DFT results

LDA+U run on CeTi2O6 (P-31m), (11-20) surface, 10.1 Å film (remark: doubtful: it includes the strain energy of another functional's geometry) finished: E_surf = 1.44 J m⁻²